hybrid DFT (HSE06) predicts that rutile VO2 (space group P42/mnm) has a largest local spin magnetic moment μ_spin of 0.892 μ_B. HISS gives the (11-20) surface plane of CoCuO3 (space group R-3, No. 148) (7.2 Å thin film) a largest local spin magnetic moment μ_spin of 1.418 μ_B. HSE12 gives the (10-10) surface plane of FeKMo2O8 (space group P-3m1, No. 164) (14.8 Å thin film) a largest local spin magnetic moment μ_spin of 4.268 μ_B. hybrid DFT (HSE06) predicts that the (110) surface plane of Cl4F2Rb2V (space group C2/m, No. 12) (22.4 Å thin film) has a largest local spin magnetic moment μ_spin of 0.810 μ_B. r²SCAN+rVV10 predicts that the (100) surface plane of Br5NiRb2 (space group I4mm, No. 107) (14.9 Å thin film) has a largest local spin magnetic moment μ_spin of 0.935 μ_B. optPBE-vdW predicts that CoMnO3 (space group R-3) has a largest local spin magnetic moment μ_spin of 2.543 μ_B. r²SCAN+D3(BJ) gives NaCuF3 (sodium copper trifluoride) (space group Pnma, No. 62) a largest local spin magnetic moment μ_spin of 0.783 μ_B. PBEsol+U predicts that Ba3N2NiO (space group P4/mmm, No. 123) has a largest local spin magnetic moment μ_spin of 1.186 μ_B. hybrid DFT (HSE06) gives cubic potassium hexabromorhenate (remark: not the ground state) a largest local spin magnetic moment μ_spin of 2.002 μ_B. BEEF-vdW predicts that the (010) surface of UAg2Tl2Se4 (space group C2/m) (4.2 Å film) has a largest local spin magnetic moment μ_spin of 2.057 μ_B. DFT (r2SCAN) gives Cs4NiAs2 (space group R-3m) a largest local spin magnetic moment μ_spin of 1.056 μ_B. hybrid DFT (HSE06) gives AgFeO2 (silver ferrite) (space group C2/c, No. 15) (remark: doubtful: the run may have ended in a false, metastable or unconverged electronic or spin state) a largest local spin magnetic moment μ_spin of 0.954 μ_B. hybrid DFT (HSE06) gives GeMoO4 (space group I41md, No. 109) (remark: doubtful: differences from other cells or methods may come from unequal k-meshes, smearings or other settings) a largest local spin magnetic moment μ_spin of 1.280 μ_B. r²SCAN+D4 predicts that a neutral arsenic-site vacancy (site 2 of 3) in Al6As3GaP4 (space group R3m, No. 160) (simulation box of 42 atoms) has a largest local spin magnetic moment μ_spin of 0.113 μ_B. DFT (PBEsol) predicts that the (100) surface plane of AgO6V2 (space group P-1, No. 2) (3.5 Å thin film) (remark: doubtful) has a largest local spin magnetic moment μ_spin of 0.208 μ_B. DFT (r2SCAN) gives the (100) surface plane of Cl5Cs2MoO (space group I4mm, No. 107) (3.6 Å thin film) a largest local spin magnetic moment μ_spin of 0.480 μ_B. DFT (r2SCAN) gives the (010) surface plane of FeTa2O6 (iron(II) tantalate) (space group C2/m, No. 12) (7.5 Å thin film) a largest local spin magnetic moment μ_spin of 3.516 μ_B. HISS gives rhombohedral perovskite lanthanum manganite a largest local spin magnetic moment μ_spin of 3.738 μ_B. When LaMnO3 (Pnma) is measured, the ordered moment is 3.7 μB (for Mn). r²SCAN+D3(BJ) gives CuO3S (space group C2/m, No. 12) a largest local spin magnetic moment μ_spin of 0.580 μ_B. DFT (r2SCAN) predicts that a neutral oxygen-site vacancy (site 4 of 8) in AlLaO8Ta2 (space group Cm, No. 8) (simulation box of 48 atoms) (remark: doubtful) has a largest local spin magnetic moment μ_spin of 0.489 μ_B. PBEsol+U predicts that LiO6Si2Ti clinopyroxene (space group C2/c, No. 15) has a largest local spin magnetic moment μ_spin of 0.899 μ_B. HISS gives Ba2CoN2 (space group C2/m) a largest local spin magnetic moment μ_spin of 1.648 μ_B. hybrid DFT (HSE06) predicts that the (110) surface plane of Co3In2O8 (space group C2/m, No. 12) (4.9 Å thin film) has a largest local spin magnetic moment μ_spin of 2.210 μ_B. DFT (PBEsol) predicts that the (100) surface plane of CuK2Se4V (space group Fddd, No. 70) (4.2 Å thin film) has a largest local spin magnetic moment μ_spin of 2.302 μ_B. optPBE-vdW gives the (110) surface plane of Cl6FeFr2Na (space group Fm-3m, No. 225) (14.6 Å thin film) a largest local spin magnetic moment μ_spin of 3.852 μ_B. DFT (PBEsol) predicts that the (010) surface plane of BrMnSbSe2 (space group Pnma, No. 62) (7.9 Å thin film) (remark: not the ground state) has a largest local spin magnetic moment μ_spin of 4.292 μ_B. AM05 predicts that the (100) surface plane of beta-Cl3CrRb (space group C2/m, No. 12) (18.0 Å thin film) (remark: not the ground state) has a largest local spin magnetic moment μ_spin of 3.840 μ_B. SCAN+rVV10 gives sodium incorporated on the lanthanum sublattice (site 1 of 2) in triclinic La2O9W2 (1 out of 4) (remark: doubtful: the run may have ended in a false, metastable or unconverged electronic or spin state) a largest local spin magnetic moment μ_spin of 0.001 μ_B. hybrid DFT (HSE06) predicts that the (0001) surface plane of Cd2EuSb2 (space group P-3m1, No. 164) (22.3 Å thin film) has a largest local spin magnetic moment μ_spin of 6.984 μ_B. DFT (r2SCAN) gives the (001) surface plane of CoGeO3 (cobalt metagermanate) (space group C2/c, No. 15) (4.9 Å thin film) a largest local spin magnetic moment μ_spin of 2.548 μ_B. HISS gives the (001) surface plane of AmI2 (americium(II) iodide) (space group P21/c, No. 14) (11.4 Å thin film) a largest local spin magnetic moment μ_spin of 6.746 μ_B. DD-RSH-CAM predicts that a neutral hydrogen-site vacancy (site 4 of 4) in AgCN4H4 (space group P-1, No. 2) (simulation box of 40 atoms) (remark: doubtful: differences from other cells or methods may come from unequal k-meshes, smearings or other settings) has a largest local spin magnetic moment μ_spin of 0.206 μ_B.